Computed values

compound; space group; case; experiment; method; remark; result
rhombohedral MgTiNi2Bi2; R3m; -; -; GGA-PBE; -; frequency of the lowest Γ-point optical mode (negative values denote imaginary frequencies) 72.27 cm⁻¹
wurtzite-derived beta-copper gallium oxide(100) surface; -; thickness t = 10.7 Å; -; GGA-PBEsol; -; VBM depth below vacuum 5.04 eV
trigonal Al2Cu; P-3m1; -; Al2Cu (θ, tetragonal, I4/mcm): density = 4.34 g/cm³; GGA-PBEsol; -; "lattice constant a 2.834 angstrom; c 6.180 angstrom; ρ 4.541 g/cc; mean nearest-neighbour (NN) spacing 2.550 angstrom; min. internuclear distance 2.550 angstrom"
W4Se7S; -; Sb substitutional on W (next to 6 Se) in a sheet, with 25% antimony; -; GGA-PBEsol; doubtful; "total magnetic moment per cell 0.920 Bohr magnetons; largest single-site spin moment (m_max) 0.188 Bohr magnetons"
orthorhombic Sc2TaNbO8; C222; -; -; MACE-MPA-0 (machine-learned potential); -; "Voigt–Reuss–Hill shear modulus 48.81 GPa; Hill Young's modulus EH 132.8 GPa; maximum zone-centre phonon frequency ω_max of the modelled cell 820.9 cm⁻¹; isotropic Poisson ratio (VRH) 0.360; longitudinal acoustic velocity (polycrystalline average) 6.677 km/s; transverse wave speed cT in a polycrystalline solid 3.122 km/s"
monoclinic Sc4InN5; C2/m; -; -; DFT-LDA; -; me* 0.41 m_e
hexagonal WSeTe; P6_3mc; sheet, 1 monolayer; -; r²SCAN; doubtful; EA 3.89 eV
Ba2CaB2O6; C2/m; (100) surface, 12.6 Å film; -; PBE+D3(BJ); -; VBM depth below vacuum 3.62 eV
orthorhombic IrNiSi2(110) surface; Pmm2; thickness t = 6.7 Å; -; SevenNet-0 (machine-learned potential); -; surface energy σ 0.82 J m⁻²
MgScGaO4; R3m; Pb substituting for Ga, 1 in 4; -; GGA-PBE; doubtful: the moment doesn't fit the electron count, so bands are partly filled on this k-mesh; "total magnetic moment per cell 0.797 Bohr magnetons; largest single-site spin moment (m_max) 0.360 Bohr magnetons"
orthorhombic RbO; Immm; -; -; PBE+D3(BJ); -; me* 0.67 m_e
RuO2; P42/mnm; neutral O interstitial, 24-atom cell, Ru-rich; -; r2SCAN+rVV10; doubtful: it includes the strain energy of another functional's geometry; defect formation energy 4.95 eV
tetragonal ReSTe; I-4m2; neutral Re-on-S antisite, pure-element reservoirs, 24-atom supercell; -; GGA-PBE; -; defect formation energy 5.21 eV
Al4C2Si; -; (11-20) film, ca. 7 Å thick, in the ordered crystal's own setting, outermost Si sites occupied by Sn; -; GGA-PBEsol; doubtful: the gap is so narrow that the bands may be crossed or inverted; computed Eg^dir 0.363 eV
orthorhombic Na5LiC6(010) surface; Imm2; thickness t = 12.1 Å; -; HSE06@PBE; -; EA 0.96 eV
MnP-type palladium monogermanide(010) surface; Pnma; thickness t = 5.4 Å; -; GGA-PBEsol; -; electronic density of states near the Fermi level (within about 0.4 eV) 0.445 states/eV per atom